Calculated properties

At the DFT-PBEsol level, the CoSbO4 (110) surface (Imma) (8.4 Å thick film) shows a surface energy of 1.08 J/m².

At the PET-OMat-S+D3(BJ) (machine-learned potential) level, the (11-20) surface plane of lithium gadolinium selenide LiGdSe2 (R-3m) (6.1 Å thick film) shows a surface energy of 1.08 J/m².

According to DFT (LDA), a neutral Sb-site vacancy in scandium palladium antimonide ScPdSb (Imm2) (biaxially strained by +0.75% in the (110) plane (ordered-cell indices), supercell of 24 atoms, chemical potentials of the pure elements) (remark: doubtful: it includes the strain energy of another functional's geometry) has a formation enthalpy of 4.66 eV.

According to DFT-PBE, PbSiO4 (Pmn21) has a calculated band gap of 0.33 eV.

According to WC, the Ga2AlAsSb2 (010) surface (Imm2) (8.5 Å thick film) has an electron affinity of 3.91 eV.

At the AM05 level, a neutral Sn-site vacancy in SnGeO4 (Cmmm) (24-atom supercell, referenced to the pure elements) (remark: doubtful: it includes the strain energy of another functional's geometry) shows a formation enthalpy of 10.19 eV.

According to HSE06@PBE, the (10-11) surface of CaZn2As2 (P-3m1) (6.4 Å film) has an electron affinity of 3.54 eV.

At the DFT-PBE level, the PbCdSSe (11-20) surface (R3m) (6.2 Å thick film) shows an E_vac − E_VBM of 5.20 eV.

At the MACE-MPA-0+D3(BJ) (machine-learned potential) level, a sheet of BiSbI6 (P312) (3L) shows an energy of cleavage of 0.20 J/m².

According to LAK, neutral Si on the Ti site (site 1 of 2) in zirconium titanium silicide ZrTi3Si8 (Cm) (simulation box of 24 atoms) has a density of states within about 0.4 eV of the Fermi energy of 0.277 states/eV per atom.

At the DFT-PBE level, Mg2GeSiN4 (Pc) shows a unit-cell edge length a of 5.129 Å, a b of 6.591 Å and a lattice parameter c of 5.425 Å.

According to DFT-PBEsol, the Te11Se (001) surface (C2) (11.8 Å thick film) has a surface energy of 0.41 J/m².